At the r²SCAN+rVV10 level, PtRbBr3 (space group C2/m) shows a theoretical density of 5.24 g cm⁻³, an E<sub>compound</sub> − E<sub>competing</sub> phases of 121 meV atom⁻¹ and an atomisation energy per atom of 3.23 eV/atom.
According to r²SCAN, LaAgBi<sub>2</sub> (space group P4/nmm, no. 129) has an E<sub>compound</sub> − E<sub>competing</sub> phases of -25 meV atom⁻¹ and a DOS at the Fermi level of 0.37 per eV per atom.
At the r²SCAN, for the best-conducting or the mean polarisation level, In<sub>2</sub>SbTe (space group P4/mmm, no. 123) shows a lowest plasmon resonance energy (max-conductivity or avg. polarization) of 13.82 eV.
At the r²SCAN level, CaMn<sub>2</sub>As<sub>2</sub> (space group I4/mmm, no. 139) shows a formation enthalpy of -0.83 eV/atom.
According to r²SCAN, Zr(TeO<sub>3</sub>)<sub>2</sub> (space group P2<sub>1</sub>, no. 4) has a formation enthalpy of -1.95 eV/atom.
At the phonons alone in PBEsol, at 300 K level, antifluorite dirhodium phosphide shows a 300 K mean free path of conduction electrons of 24.9 nm.
According to r²SCAN, K<sub>2</sub>TaSbO<sub>6</sub> (space group R-3m, no. 166) has a theoretical E<sub>gap</sub> of 2.33 eV.
According to r²SCAN, NaPdH<sub>3</sub> (space group Pm-3m, no. 221) has a clean-limit coherence length (r2SCAN) of 5052 nm, a clean-limit London penetration depth (r2SCAN) of 33 nm, a r2SCAN-calculated λ × mean-squared phonon energy of 5104 meV² and a logarithmic average phonon frequency ω<sub>log</sub> in r2SCAN of 92.5 meV.